Relaxed structures from a DFT study of a regular O atom (as a self-trapping site) near the interface of amorphous HfO2 on amorphous InGaZn4O7

They can include metastable forms and reference structures, such as a clean host or a free molecule. Learned potentials proposed many of the starting structures, and made any amorphous part.

A periodic cell (Ga11Hf40In11O157Zn44, charge +2), relaxed in r2SCAN:
263
Lattice="11 0 0 0 11 0 0 0 26.5684" pbc="T T T"
O 4.394 8.6 0.133
O 10.942 7.102 0.558
O 2.943 6.463 0.668
In 1.435 2.509 0.847
O 6.745 8.944 0.948
O 9.701 9.476 0.888
Zn 0.132 10.775 1.047
Zn 7.335 7.096 1.132
O 6.171 5.537 1.322
Zn 5.915 1.778 1.432
O 1.873 9.968 1.383
O 1.267 4.468 1.476
Zn 2.858 8.356 1.455
O 5.175 10.969 1.509
In 7.982 10.486 1.613
O 10.837 1.554 2.023
Zn 4.415 6.005 1.981
Zn 3.317 0.056 2.122
Zn 10.158 7.909 2.188
O 7.779 1.432 2.31
O 2.614 1.847 2.464
O 5.38 3.24 2.548
Zn 5.513 9.134 2.545
O 8.882 4.116 2.677
Zn 6.915 4.354 2.71
Ga 9.283 2.35 2.78
O 8.409 7.248 2.787
O 4.219 7.787 2.878
Zn 1.456 5.168 3.22
O 3.445 5.401 3.609
O 0.103 6.507 3.645
O 7.036 9.947 3.588
Zn 0.973 1.833 3.713
In 3.718 3.204 3.734
O 10.25 9.169 3.909
O 3.99 10.565 3.975
In 9.041 5.705 4.123
Zn 5.781 0.242 4.378
O 1.705 3.517 4.438
O 9.95 1.872 4.515
Zn 8.211 8.708 4.493
O 7.079 4.872 4.617
Ga 3.598 7.023 4.625
O 2.183 8.352 4.557
Zn 10.149 10.936 4.718
Ga 0.399 7.953 4.765
O 5.026 2.064 5.013
O 1.269 0.295 5.085
Ga 2.74 10.028 5.151
Zn 6.371 3.353 5.489
O 8.266 7.185 5.67
O 5.052 7.38 5.701
Zn 1.051 4.687 5.918
O 10.052 4.961 5.859
Zn 9.568 3.068 6.106
Zn 6.523 6.139 6.096
O 8.888 10.374 6.088
O 2.393 6.1 6.242
O 6.007 10.853 6.375
Ga 1.18 1.353 6.637
O 0.09 7.932 6.573
O 7.771 2.419 6.725
Zn 5.368 8.986 6.727
Zn 4.675 1.312 6.76
Ga 7.695 0.502 6.92
O 0.462 3 6.933
O 5.355 4.51 6.868
O 3.3 9.491 6.866
In 9.471 6.568 7.326
O 2.855 1.133 7.382
Zn 10.207 9.572 7.359
Zn 3.714 5.306 7.474
Zn 1.998 7.673 7.538
O 0.086 0.317 7.708
O 7.632 5.526 7.961
O 6.358 8.344 8.329
In 6.587 3.66 8.416
Ga 2.679 10.465 8.449
O 5.233 2.027 8.499
O 7.72 0.279 8.737
Zn 0.651 3.883 8.727
O 10.681 5.559 8.738
O 9.401 8.394 8.738
O 3.491 6.904 8.838
O 1.467 9.099 8.827
O 2.615 4.159 8.869
Zn 3.32 2.37 9.2
Ga 0.256 0.931 9.449
Zn 4.643 8.361 9.418
Zn 5.787 0.538 9.579
In 6.746 6.464 9.594
O 4.227 10.263 9.56
O 2.066 0.781 9.816
In 7.712 9.349 9.785
O 10.739 2.604 9.878
O 5.351 4.904 10.012
In 10.931 8.933 10.277
Zn 8.289 1.378 10.416
O 7.378 3.134 10.403
In 3.295 5.503 10.436
O 10.126 10.879 10.393
Ga 10.287 5.902 10.473
O 6.067 8.01 10.838
O 8.433 6.124 10.879
O 4.047 2.146 11.049
O 6.929 0.003 11.086
O 0.547 7.114 11.057
Zn 5.58 3.371 11.352
In 3.382 0.028 11.487
O 8.935 8.868 11.495
Zn 8.418 4.276 11.648
Zn 10.809 2.638 11.841
O 10.424 4.562 11.76
O 1.641 9.826 11.898
O 2.281 4.61 12.09
O 3.725 6.902 12.084
Zn 2.088 7.971 12.094
Zn 9.372 10.636 12.227
O 9.101 1.627 12.283
Zn 2.751 2.686 12.464
Zn 8.275 7.384 12.532
Ga 5.175 7.986 12.53
O 4.723 9.774 12.556
Zn 6.382 10.807 12.933
O 5.152 4.048 13.143
Zn 0.577 5.525 13.062
O 1.004 1.825 13.151
O 6.508 7.058 13.436
O 3.736 0.989 13.451
Zn 1.05 10.843 13.544
O 8.186 4.137 13.581
Zn 3.516 5.191 13.573
O 1.378 7.245 13.736
O 6.551 1.639 13.764
Ga 8.276 2.3 13.842
O 9.547 6.697 13.859
O 10.218 10.038 13.865
Zn 6.471 5.097 14.031
Zn 10.707 8.177 14.306
O 7.167 9.619 14.284
O 2.988 3.256 14.436
Zn 4.063 10.36 14.621
Hf 4.844 2.296 14.68
O 10.991 4.364 14.675
O 4.482 8.363 14.742
O 2.091 10 14.991
Hf 1.165 2.815 15.088
O 9.304 1.536 15.16
Hf 9.289 5.312 15.342
O 3.131 5.908 15.365
Hf 2.553 7.844 15.367
Hf 8.745 10.37 15.367
Hf 6.512 7.897 15.51
O 7.284 5.951 15.635
O 4.784 0.76 16.029
O 5.208 3.865 15.972
O 0.622 7.991 16.122
O 8.479 8.381 16.105
O 8.25 3.798 16.241
O 0.807 1.276 16.255
O 7.561 0.483 16.574
O 10.253 10.058 16.628
O 1.961 3.528 16.863
O 5.317 6.549 16.997
O 5.886 9.111 17.017
Hf 1.298 10.354 16.976
Hf 3.512 4.823 17.058
O 9.827 6.048 17.137
Hf 8.799 2.088 17.203
O 2.879 8.802 17.182
Hf 6.647 4.715 17.382
Hf 10.096 8.054 17.45
Hf 5.852 0.089 17.676
O 10.286 3.516 18.069
Hf 4.461 7.953 18.177
O 2.097 0.642 18.283
O 7.272 2.836 18.298
O 10.136 1.021 18.373
Hf 0.978 2.297 18.41
O 2.993 6.261 18.377
O 4.912 4.255 18.478
O 0.349 9.374 18.639
O 7.697 5.834 18.762
O 8.765 8.641 18.933
O 7.457 0.236 19.042
O 4.716 9.891 18.962
O 5.105 1.497 19.219
Hf 9.588 5.11 19.196
O 2.278 3.759 19.338
O 0.282 6.822 19.35
Hf 9.326 10.588 19.596
O 5.613 7.412 19.821
Hf 4.168 3.222 20.065
Hf 1.837 5.642 20.118
Hf 7.186 1.976 20.284
Hf 7.648 7.641 20.279
O 8.643 3.615 20.362
Hf 1.047 8.735 20.388
O 0.613 1.967 20.477
O 2.388 10.274 20.612
Hf 4.346 10.96 20.565
O 2.714 7.558 20.702
O 10.929 4.662 20.76
O 8.945 1.112 20.872
O 8.956 6.366 20.978
O 5.891 3.393 21.109
O 10.856 10.314 21.057
O 3.334 1.657 21.192
O 3.61 5.025 21.21
O 8.329 9.496 21.306
O 6.152 0.51 21.444
Hf 10.027 2.721 21.536
Hf 4.68 7.337 21.661
Hf 1.566 0.724 21.815
O 4.713 9.41 21.884
O 10.951 7.947 22.069
O 6.708 7.942 22.153
O 1.399 5.893 22.334
Hf 10.219 5.882 22.49
O 7.868 2.518 22.712
O 5.788 5.856 22.651
Hf 6.61 9.997 22.677
O 10.833 1.147 22.947
Hf 9.904 9.827 22.864
O 1.742 3.228 22.953
Hf 6.515 4.023 22.959
O 1.57 9.709 23.033
Hf 2.963 4.672 23.15
O 10.319 3.904 23.2
O 3.585 7.223 23.375
O 8.295 5.425 23.516
Hf 1.559 7.684 23.451
O 4.621 3.459 23.633
O 8.289 10.843 23.573
O 2.362 0.968 23.787
O 8.856 8.206 23.772
Hf 7.104 7.06 24.103
O 5.73 0.598 24.248
Hf 0.55 2.452 24.481
O 10.98 6.709 24.489
O 6.076 8.877 24.498
Hf 7.735 1.44 24.657
Hf 4.047 1.851 24.836
O 10.755 9.674 24.78
Zn 9.12 4.077 24.857
O 2.467 5.636 24.878
O 7.16 3.524 24.998
Hf 1.826 10.41 25.029
O 9.525 2.117 25.124
O 5.601 6.088 25.264
O 2.159 8.389 25.27
Hf 3.903 7.128 25.49
O 2.412 2.882 25.596
O 10.991 4.083 25.728
Hf 9.848 8.078 25.656
O 3.667 0.015 25.767
O 8.158 7.021 25.932
O 0.789 0.883 26.041
Hf 5.558 10.159 26.057
O 7.299 0.336 26.324
Zn 5.914 4.401 26.279
O 5.151 2.599 26.376
Hf 1.081 5.63 26.407

A periodic cell (Ga11Hf40In11O157Zn44, charge +1, net moment 1 μB), relaxed in r2SCAN:
263
Lattice="11 0 0 0 11 0 0 0 26.5684" pbc="T T T"
O 4.376 8.612 0.151
O 10.943 7.11 0.537
O 2.94 6.475 0.666
In 1.469 2.489 0.842
O 9.719 9.49 0.84
O 6.771 8.965 0.905
Zn 0.175 10.762 1.044
Zn 7.338 7.103 1.104
O 6.175 5.543 1.314
Zn 5.9 1.786 1.421
O 1.284 4.455 1.475
Zn 2.854 8.357 1.467
O 5.16 10.974 1.521
O 1.85 9.944 1.56
In 7.994 10.507 1.563
O 10.861 1.554 2.015
Zn 4.424 6.007 1.965
Zn 3.325 0.047 2.174
Zn 10.172 7.921 2.163
O 7.803 1.433 2.298
O 2.626 1.85 2.477
Zn 5.543 9.136 2.499
O 5.403 3.232 2.578
O 8.905 4.115 2.666
Zn 6.929 4.357 2.688
Ga 9.304 2.35 2.761
O 8.43 7.247 2.772
O 4.252 7.791 2.878
Zn 1.472 5.157 3.221
O 3.452 5.41 3.611
O 0.118 6.496 3.643
O 7.056 9.949 3.57
Zn 0.988 1.827 3.714
In 3.739 3.204 3.736
O 10.261 9.161 3.898
O 4.003 10.569 4.022
In 9.056 5.697 4.11
Zn 5.803 0.231 4.374
O 1.723 3.51 4.45
Zn 8.209 8.66 4.418
O 9.963 1.869 4.504
O 7.102 4.872 4.617
Ga 3.636 7.041 4.59
O 2.198 8.336 4.578
Zn 10.142 10.929 4.695
Ga 0.407 7.944 4.758
O 5.038 2.05 5.03
O 1.271 0.284 5.096
Ga 2.74 10.018 5.166
Zn 6.371 3.356 5.46
O 8.286 7.187 5.663
O 5.054 7.367 5.717
Zn 1.056 4.669 5.925
O 10.06 4.948 5.859
Zn 9.568 3.057 6.09
Zn 6.54 6.135 6.083
O 8.915 10.404 6.103
O 2.378 6.075 6.281
O 6.022 10.841 6.385
Ga 1.186 1.334 6.647
O 0.096 7.928 6.569
O 7.776 2.417 6.735
Zn 5.382 8.98 6.722
Zn 4.679 1.295 6.762
Ga 7.703 0.502 6.929
O 0.454 2.974 6.942
O 5.364 4.494 6.874
O 3.302 9.478 6.882
In 9.482 6.554 7.314
Zn 10.2 9.558 7.345
O 2.861 1.124 7.403
Zn 3.723 5.289 7.469
Zn 2.004 7.649 7.536
O 0.133 0.271 7.735
O 7.647 5.511 7.967
O 6.366 8.331 8.332
In 6.603 3.638 8.4
O 5.245 2.009 8.505
Ga 2.677 10.443 8.458
O 7.731 0.265 8.748
Zn 0.65 3.862 8.729
O 10.677 5.539 8.746
O 9.409 8.381 8.738
O 2.613 4.134 8.883
O 3.51 6.876 8.851
O 1.497 9.053 8.857
Zn 3.329 2.348 9.198
Zn 4.646 8.345 9.411
Ga 0.266 0.905 9.467
Zn 5.796 0.519 9.581
In 6.748 6.44 9.592
O 4.237 10.246 9.563
O 2.073 0.755 9.838
In 7.715 9.328 9.782
O 10.74 2.579 9.888
O 5.358 4.881 10.025
In 10.935 8.906 10.275
Zn 8.293 1.361 10.43
O 7.383 3.113 10.406
In 3.302 5.476 10.44
O 10.135 10.855 10.414
Ga 10.278 5.873 10.481
O 6.066 7.983 10.837
O 8.427 6.095 10.894
O 4.051 2.127 11.051
O 0.529 7.087 11.082
O 6.935 10.986 11.099
Zn 5.582 3.349 11.349
In 3.392 0.001 11.488
O 8.927 8.836 11.493
Zn 8.413 4.245 11.662
O 10.42 4.531 11.767
Zn 10.8 2.606 11.851
O 1.649 9.786 11.887
O 2.279 4.584 12.096
O 3.723 6.87 12.103
Zn 2.081 7.931 12.107
Zn 9.337 10.605 12.227
O 9.097 1.602 12.315
Zn 2.75 2.657 12.462
Zn 8.276 7.358 12.545
Ga 5.177 7.963 12.522
O 4.724 9.747 12.554
Zn 6.366 10.806 12.944
Zn 0.571 5.495 13.069
O 1 1.776 13.155
O 5.147 4.017 13.152
O 3.762 0.971 13.448
O 6.501 7.035 13.443
Zn 1.034 10.789 13.504
O 8.186 4.113 13.594
Zn 3.509 5.159 13.579
O 6.575 1.624 13.812
O 1.368 7.217 13.761
Ga 8.309 2.281 13.9
O 9.548 6.666 13.876
O 10.204 10.006 13.86
Zn 6.466 5.074 14.039
Zn 10.699 8.149 14.335
O 7.166 9.6 14.269
O 2.956 3.221 14.443
Zn 4.046 10.347 14.63
Hf 4.843 2.287 14.686
O 10.989 4.316 14.67
O 4.47 8.35 14.749
O 2.069 9.958 14.96
Hf 1.148 2.759 15.087
O 9.394 1.54 15.204
Hf 9.281 5.266 15.348
O 3.129 5.873 15.369
Hf 2.568 7.803 15.371
Hf 8.734 10.359 15.356
Hf 6.503 7.882 15.518
O 7.285 5.931 15.636
O 4.75 0.759 16.044
O 5.177 3.854 15.981
O 8.466 8.376 16.097
O 8.227 3.757 16.244
O 0.638 8.025 16.161
O 0.981 1.222 16.367
O 7.521 0.511 16.5
O 10.236 10.045 16.61
O 1.893 3.548 16.845
Hf 1.26 10.237 16.931
O 5.323 6.577 16.985
O 5.889 9.129 17.004
Hf 3.469 4.803 17.087
O 9.826 6.046 17.119
O 2.888 8.812 17.173
Hf 8.728 2.054 17.267
Hf 6.632 4.722 17.39
Hf 10.062 8.044 17.467
Hf 5.845 0.11 17.668
O 10.276 3.537 18.075
Hf 4.469 7.961 18.181
O 2.106 0.606 18.278
O 10.152 1.043 18.346
O 7.253 2.908 18.346
Hf 0.906 2.358 18.412
O 2.98 6.289 18.352
O 4.895 4.283 18.479
O 0.316 9.385 18.643
O 7.688 5.856 18.736
O 8.725 8.686 18.904
O 7.511 0.36 18.967
O 4.743 9.905 18.955
O 5.089 1.516 19.199
Hf 9.562 5.142 19.211
O 2.279 3.796 19.287
O 0.259 6.855 19.33
Hf 9.338 10.623 19.59
O 5.609 7.434 19.822
Hf 4.167 3.251 20.077
Hf 1.818 5.665 20.12
Hf 7.637 7.702 20.299
O 0.627 1.998 20.449
Hf 7.197 2.02 20.351
O 8.652 3.653 20.38
Hf 1.038 8.756 20.396
O 2.359 10.358 20.449
Hf 4.348 10.99 20.546
O 10.936 4.685 20.741
O 2.709 7.591 20.666
O 8.967 1.133 20.872
O 8.958 6.413 20.944
O 10.861 10.347 21.049
O 5.875 3.443 21.107
O 3.333 1.679 21.18
O 3.575 5.039 21.195
O 8.327 9.521 21.269
O 6.153 0.518 21.413
Hf 10.044 2.748 21.539
Hf 4.665 7.37 21.671
Hf 1.568 0.738 21.805
O 4.664 9.456 21.878
O 10.926 7.986 22.058
O 6.676 8.004 22.158
O 1.383 5.934 22.319
Hf 10.186 5.899 22.498
O 5.742 5.893 22.64
O 7.797 2.527 22.657
Hf 6.539 10.051 22.733
Hf 9.843 9.864 22.831
O 10.84 1.171 22.916
O 1.717 3.262 22.936
O 1.677 9.716 22.927
Hf 6.521 4.073 22.986
Hf 2.942 4.688 23.149
O 10.279 3.935 23.191
O 3.554 7.254 23.364
Hf 1.528 7.718 23.444
O 8.259 5.485 23.45
O 4.606 3.486 23.633
O 8.252 10.88 23.553
O 2.357 1 23.752
O 8.814 8.263 23.77
Hf 7.083 7.079 24.095
O 5.701 0.58 24.216
Hf 0.527 2.472 24.476
O 10.944 6.719 24.461
O 6.015 8.881 24.509
Hf 7.739 1.508 24.648
O 10.797 9.65 24.679
Hf 4.049 1.883 24.849
Zn 9.124 4.135 24.903
O 2.446 5.665 24.874
O 7.173 3.574 24.979
Hf 1.839 10.437 24.952
O 9.534 2.079 25.085
O 5.581 6.108 25.255
O 2.149 8.424 25.257
Hf 3.893 7.159 25.481
O 2.379 2.904 25.577
Hf 9.841 8.095 25.629
O 10.965 4.101 25.73
O 3.641 0.023 25.758
O 8.178 7.005 25.902
O 0.812 0.858 26.031
Hf 5.536 10.178 26.072
O 7.264 0.388 26.306
Zn 5.896 4.395 26.273
O 5.099 2.594 26.372
Hf 1.081 5.625 26.415

A periodic cell (Ga11Hf40In11O157Zn44, charge +1, net moment 1 μB), relaxed in r2SCAN:
263
Lattice="11 0 0 0 11 0 0 0 26.5684" pbc="T T T"
O 4.397 8.592 0.107
O 2.953 6.453 0.642
O 10.95 7.106 0.559
In 1.504 2.515 0.832
O 6.766 8.96 0.926
O 9.717 9.487 0.898
Zn 7.337 7.103 1.126
Zn 0.143 10.793 1.054
O 6.175 5.541 1.315
Zn 5.895 1.792 1.444
Zn 2.868 8.36 1.426
O 1.877 9.968 1.394
O 1.297 4.471 1.463
O 5.181 10.972 1.52
In 7.985 10.505 1.592
O 10.87 1.578 2.014
Zn 4.425 6.007 1.969
Zn 3.328 0.05 2.132
Zn 10.17 7.921 2.192
O 7.803 1.444 2.296
O 2.637 1.853 2.466
Zn 5.536 9.142 2.524
O 5.403 3.242 2.593
O 8.905 4.127 2.674
Zn 6.931 4.363 2.698
Ga 9.306 2.361 2.763
O 8.424 7.255 2.791
O 4.227 7.801 2.858
Zn 1.467 5.174 3.211
O 3.448 5.422 3.609
O 7.048 9.959 3.587
Zn 0.988 1.84 3.707
In 3.734 3.215 3.742
O 0.118 6.513 3.652
O 10.263 9.178 3.919
O 3.993 10.574 3.993
In 9.049 5.708 4.123
Zn 5.787 0.244 4.382
O 1.717 3.526 4.434
O 9.961 1.879 4.507
Zn 8.212 8.688 4.453
O 7.096 4.881 4.624
Ga 3.621 7.052 4.595
O 2.193 8.359 4.575
Zn 10.142 10.945 4.72
Ga 0.407 7.959 4.774
O 5.026 2.062 5.038
O 1.281 0.306 5.09
Ga 2.746 10.037 5.166
Zn 6.366 3.365 5.471
O 8.278 7.201 5.675
O 5.056 7.393 5.697
Zn 1.055 4.692 5.914
O 10.057 4.965 5.863
Zn 9.568 3.07 6.096
Zn 6.529 6.148 6.085
O 8.903 10.404 6.113
O 2.383 6.098 6.27
O 6.015 10.852 6.384
Ga 1.19 1.356 6.642
O 0.096 7.944 6.583
O 7.773 2.429 6.733
Zn 5.375 8.991 6.735
Zn 4.679 1.307 6.774
Ga 7.694 0.512 6.939
O 0.465 3 6.927
O 5.358 4.515 6.878
O 3.305 9.508 6.884
In 9.474 6.577 7.323
O 2.858 1.147 7.411
Zn 10.198 9.573 7.369
Zn 3.715 5.305 7.477
Zn 1.996 7.667 7.551
O 0.122 0.297 7.717
O 7.641 5.529 7.97
O 6.359 8.357 8.346
In 6.599 3.658 8.408
O 5.242 2.03 8.506
Ga 2.672 10.471 8.468
Zn 0.653 3.897 8.714
O 10.703 5.587 8.732
O 7.713 0.282 8.755
O 3.509 6.91 8.846
O 9.412 8.404 8.767
O 2.615 4.163 8.889
O 1.485 9.088 8.854
Zn 3.325 2.373 9.204
Ga 0.249 0.94 9.448
Zn 4.641 8.379 9.437
Zn 5.76 0.555 9.621
In 6.734 6.477 9.584
O 4.207 10.269 9.599
O 2.051 0.786 9.842
O 10.691 2.613 9.82
In 7.723 9.361 9.808
O 5.354 4.913 10.035
In 10.959 8.957 10.31
Zn 8.283 1.363 10.43
O 7.374 3.127 10.405
In 3.3 5.526 10.448
O 10.119 10.897 10.406
Ga 10.285 5.931 10.461
O 8.43 6.142 10.866
O 6.061 8.012 10.854
O 4.073 2.125 11.041
O 0.537 7.123 11.093
O 6.912 10.998 11.102
Zn 5.577 3.373 11.358
In 3.332 0.006 11.527
O 8.952 8.898 11.529
Zn 8.415 4.283 11.617
O 10.411 4.566 11.721
Zn 10.776 2.645 11.777
O 1.585 9.815 11.946
O 2.282 4.621 12.08
O 3.707 6.91 12.114
Zn 2.059 7.97 12.179
O 9.091 1.614 12.299
Zn 9.443 10.647 12.276
Zn 2.744 2.692 12.395
Zn 8.288 7.392 12.514
Ga 5.171 7.97 12.553
O 4.713 9.759 12.601
Zn 6.378 10.808 12.943
O 1.018 1.831 12.99
Zn 0.574 5.476 13.047
O 5.136 4.04 13.165
O 6.547 7.069 13.426
O 3.714 0.974 13.456
O 8.165 4.123 13.549
Zn 3.475 5.149 13.622
Zn 1.061 10.886 13.696
O 6.531 1.638 13.779
O 9.54 6.669 13.842
O 1.363 7.157 13.8
Ga 8.262 2.288 13.852
Zn 6.466 5.123 13.966
O 10.208 10.018 13.956
Zn 10.691 8.14 14.314
O 7.145 9.633 14.331
O 2.946 3.238 14.395
O 10.935 4.272 14.61
Zn 4.101 10.305 14.602
Hf 4.8 2.272 14.676
O 4.523 8.234 14.75
O 2.208 9.795 14.897
Hf 1.134 2.705 14.984
O 9.299 1.543 15.181
Hf 9.265 5.253 15.273
O 3.086 5.806 15.447
Hf 2.592 7.774 15.393
Hf 8.716 10.341 15.408
Hf 6.527 7.874 15.536
O 7.264 5.922 15.605
O 0.951 0.891 15.673
O 4.754 0.718 16.021
O 5.099 3.806 16.036
O 0.585 8.145 16.133
O 8.554 8.372 16.105
O 8.179 3.764 16.207
O 7.5 0.497 16.537
O 1.847 3.349 16.81
O 10.166 10.152 16.885
Hf 1.327 10.278 16.892
O 5.374 6.577 17.015
O 5.902 9.111 17.037
Hf 3.392 4.689 17.129
O 9.836 5.961 17.059
Hf 8.706 2.091 17.192
O 2.91 8.774 17.17
Hf 6.598 4.742 17.363
Hf 10.174 7.914 17.559
Hf 5.817 0.088 17.672
O 2.002 0.671 18.125
O 10.222 3.383 18.109
O 10.19 0.921 18.216
Hf 4.472 7.934 18.193
O 7.251 2.889 18.329
O 2.968 6.258 18.36
Hf 0.989 2.305 18.493
O 4.894 4.304 18.499
O 7.702 5.843 18.726
O 0.485 9.232 18.669
O 8.775 8.602 18.919
O 7.475 0.275 18.997
O 4.691 9.899 18.975
O 5.106 1.51 19.211
O 2.314 3.812 19.215
Hf 9.563 5.08 19.191
O 0.162 6.646 19.179
Hf 9.285 10.539 19.598
O 5.607 7.404 19.836
Hf 4.202 3.263 20.091
Hf 1.795 5.663 20.108
Hf 7.201 2.005 20.314
Hf 7.645 7.637 20.285
O 8.629 3.656 20.406
O 0.619 1.998 20.477
Hf 1.134 8.882 20.483
Hf 4.38 0.003 20.579
O 2.698 7.551 20.691
O 2.414 10.387 20.654
O 8.998 1.159 20.758
O 10.932 4.644 20.759
O 8.96 6.366 20.95
O 10.836 10.369 21.047
O 5.905 3.436 21.107
O 3.362 1.716 21.186
O 3.532 4.964 21.225
O 8.328 9.509 21.256
O 6.183 0.527 21.437
Hf 10.013 2.756 21.569
Hf 4.689 7.359 21.692
Hf 1.591 0.826 21.882
O 4.732 9.437 21.874
O 10.961 7.938 22.035
O 6.718 7.958 22.158
O 1.384 5.873 22.337
Hf 10.181 5.893 22.507
O 5.744 5.868 22.642
O 7.853 2.521 22.659
Hf 6.619 10.012 22.698
O 1.668 3.109 22.872
Hf 9.943 9.845 22.888
O 10.816 1.151 22.956
Hf 6.53 4.053 22.988
O 1.503 9.693 23.011
Hf 2.876 4.559 23.147
O 10.282 3.934 23.225
O 3.586 7.335 23.383
O 8.263 5.468 23.469
Hf 1.548 7.658 23.459
O 8.307 10.872 23.532
O 4.599 3.452 23.616
O 2.418 0.918 23.79
O 8.869 8.238 23.768
Hf 7.11 7.072 24.109
O 5.729 0.594 24.235
Hf 0.48 2.455 24.519
O 10.955 6.715 24.486
O 6.097 8.898 24.495
Hf 7.751 1.473 24.645
O 2.438 5.666 24.818
O 10.742 9.714 24.808
Hf 4.076 1.851 24.863
Zn 9.108 4.133 24.926
O 7.159 3.542 24.977
Hf 1.835 10.405 25.035
O 9.525 2.084 25.143
O 5.604 6.096 25.251
O 2.122 8.384 25.284
O 2.376 2.933 25.515
Hf 3.909 7.129 25.468
O 10.961 4.11 25.745
Hf 9.849 8.097 25.668
O 3.668 0.013 25.792
O 8.181 7.013 25.921
O 0.825 0.895 26.05
Hf 5.567 10.165 26.07
O 7.3 0.357 26.304
Zn 5.901 4.384 26.282
O 5.077 2.6 26.402
Hf 1.088 5.641 26.398
